First-principles data

| compound | system | functional | remark | result |
|---|---|---|---|---|
| H-covered Ru(0001) (θ = 1 ML, fcc sites) | C atom (in C3H7O; bonded to H, O and 2 C) of reacted acetone (turned into C3H7O (with H from the slab, on Ru)), coverage 0.99 per nm² | r²SCAN ΔSCF on r²SCAN+rVV10 geometries | other products may be lower | BE(C 1s) relative to the Fermi edge with single-line experimental calibration 286.12 eV |
| clean (110) surface of molybdenum | C atom (bonded to 3 C and Ru; one of 2 alike) of intact adsorbed Ru(EtCp)2, coverage 0.89 per nm² | RPBE ΔSCF on r²SCAN+rVV10 geometries | its lab check passed, but had no case like this; partly dissociated, with a bond stretched by over 18% | BE(C 1s) relative to the Fermi edge with single-line experimental calibration 284.42 eV |
| dehydrated amorphous SiO₂ with strained, exposed Si sites and 1.4 free OH/nm² | C atom (bonded to 3 H and Hf) of intact adsorbed Hf(MeCp)2Me(OMe), coverage 0.69 per nm² | r²SCAN ΔSCF on r²SCAN+rVV10 geometries | its lab check passed, but had no case like this; one small patch, and a learned potential made the glass; the surface is metastable, as it has a lower form | C 1s BE (vs. E_vac of the adsorbate-free surface, one-point calibration to experiment) 288.16 eV |
| non-crystalline HfO₂ carrying 6.7 OH per nm² of surface | C atom (bonded to 3 H and Al; C-Al 1.96 Å) of intact adsorbed AlMe2Cl, coverage 0.84 per nm² | HSE06 ΔSCF on r²SCAN+rVV10 geometries | its lab check passed, but had no case like this; one small patch, and a learned potential made the glass | C 1s BE (vs. E_vac of the adsorbate-free surface, one-point calibration to experiment) 287.59 eV |
| bare AlN(10-10) | C atom (in C2H6Al; bonded to 3 H and Al) of reacted AlMe3 (split into C2H6Al (on Al and N) and CH3 (on Al)), coverage 1.08 per nm² | r²SCAN ΔSCF on r²SCAN+rVV10 geometries | its lab check passed, but had no case like this; other products may be lower | C 1s BE (vs. E_vac of the adsorbate-free surface, one-point calibration to experiment) 288.66 eV |
| bare Si(100), with buckled dimers (p(2×2)) | C atom (in C2H6N; bonded to 3 H and N; 1.7 Å above the adsorbate-free surface's top heavy atom) of reacted Sn(NMe2)4 (split into C6H18N3Sn (on Si) and C2H6N (on Si)), coverage 0.85 per nm² | PBEsol ΔSCF on r²SCAN+rVV10 geometries | its lab check passed, but had no case like this; other products may be lower | C 1s BE (vs. E_vac of the adsorbate-free surface, one-point calibration to experiment) 290.46 eV |
| non-crystalline Al₂O₃ carrying 7.2 OH per nm² of surface | C atom (bonded to H and 2 C; C-C 1.38 to 1.43 Å; one of 4 alike) of intact adsorbed MgCp2, coverage 0.90 per nm² | PBEsol ΔSCF on r²SCAN+rVV10 geometries | its lab check passed, but had no case like this; one small patch, and a learned potential made the glass; the surface is metastable, as it has a lower form; partly dissociated, with a bond stretched by over 18%; a bond of the surface opens | C 1s BE (vs. E_vac of the adsorbate-free surface, one-point calibration to experiment) 288.42 eV |
| bare RuAl(110) surface | C atom (in CH3; bonded to 3 H, and to 2 Ru and Al of the surface) of reacted SiMe3(OMe) (split into C3H9OSi (on Al and Ru) and CH3 (on Al and Ru)), coverage 1.00 per nm² | RPBE ΔSCF on r²SCAN+rVV10 geometries | its lab check passed, but had no case like this; other products may be lower | BE(C 1s) relative to the Fermi edge with single-line experimental calibration 284.22 eV |
| pristine surface of amorphous InGaZnO₄ | C atom (in C5HF6O2; bonded to H and 2 C) of reacted hexafluoroacetylacetone (enol) (split into C5HF6O2 (on In and Zn) and H (on O)), coverage 0.86 per nm² | PBEsol ΔSCF on r²SCAN+rVV10 geometries | its lab check passed, but had no case like this; one small patch, and a learned potential made the glass; other products may be lower | C 1s BE (vs. E_vac of the adsorbate-free surface, one-point calibration to experiment) 290.90 eV |
| bare TiN(100) surface | C atom (bonded to H and 2 C, and to Ti of the surface) of intact adsorbed (benzene)(1,3-cyclohexadiene)ruthenium, coverage 0.86 per nm² | RPBE ΔSCF on r²SCAN+rVV10 geometries | its lab check passed, but had no case like this; partly dissociated, with a bond stretched by over 18% | BE(C 1s) relative to the Fermi edge with single-line experimental calibration 284.45 eV |
| gaseous aniline | C atom (bonded to H and 2 C; C-C 1.39 Å; the higher in binding energy of 2 such; one of 2 alike), isolated molecule | PBEsol ΔSCF on r²SCAN+rVV10 geometries | - | EB(C 1s) (E_vac = 0, calibrated to one experimental line) 290.14 eV; C 1s binding energy shift relative to C bonded to 4 H in gas-phase CH₄ -0.70 eV |
| O-covered Ir(111) (0.25 ML, fcc sites, 2×2) | C atom (bonded to 3 C and Ru; one of 2 alike) of intact adsorbed Ru(EtCp)2, coverage 0.98 per nm² | r²SCAN ΔSCF on r²SCAN+rVV10 geometries | its lab check passed, but had no case like this; partly dissociated, with a bond stretched by over 18%; the hole is probably overscreened in this small cell | BE(C 1s) relative to the Fermi edge with single-line experimental calibration 284.96 eV |